Formula, System, Method, Remark, Result
"β-Si3N4(0001), surface coverage 6.0 NH2 nm⁻² and 6.0 NH nm⁻²", "reaction N-SiH(NMe2)2* + NH2 → N-SiH(NH2)(NMe2)* + NMe2 (ligand's substitution by a radical; following N-H* + SiH(NMe2)3 → N-SiH(NMe2)2* + HNMe2; the grafted Si is bonded to one NH of the surface), A = 1.50 nm² per surface cell", HSE06-D3(BJ)//r2SCAN+rVV10 with a CCSD(T) cluster correction, not checked against measurements; a barrierless path may exist; an electron probably moves on adsorption; the surface has already gained unpaired spins, Ea from the adsorbed state 0.41 eV
(2×1)-reconstructed Ge(100) carrying one F on every dimer atom, "etch step (*Ge)2(*GeF)GeF + F(g) → (*Ge)(*GeF)GeF2 + *Ge• (F• breaking the Ge-Ge back bond), surface area of 1.28 nm² per cell", r2SCAN+rVV10, this method missed its lab check on barriers; no saddle was found; semilocal DFT tends to lower or remove radicals' barriers, ΔE‡ relative to the initial state 0.00 eV